ordered Sn0.125Si0.375Ge0.5 in No. 38 was studied in GGA-PBEsol, where its calculated gap between filled and empty levels equals 0.000 eV.
Within rev-vdW-DF2, Ge substituting for Si in YRu2Si2 in I4/mmm (1 in 10) (remark: doubtful: it includes the strain energy of another functional's geometry) is found to have a substitution energy of 0.74 eV.